Simulation summary

[DD-RSH-CAM] cubic BAs, Zr_{B} defect (remark: a further charge may be stable; this method missed its lab check): highest stable charge = 1 e, lowest stable charge = 0.00 e